Al5Ti3 (space group Pmmm) was studied in DFT (r2SCAN), where its V/N equals 15.8 Å3/atom.